At the r2SCAN level, a Zn atom (bonded to 4 O; 3.57 Å from the defect) at an O vacancy (charge 0; the missing O was bonded to 2 In and 1 Zn; nearest metals Zn at 1.6 Å, In at 1.9 Å, In at 1.9 Å, Ga at 3.3 Å and Zn at 3.6 Å) in amorphous InGaZnO$_{4}$ generated with a cooling rate of 3 K/ps (remark: such values missed their lab check; a learned potential made the glass) shows a ⁶⁷Zn NQCC (C_Q) of -23.4 MHz and an asymmetry parameter of the nuclear quadrupole interaction of 0.56.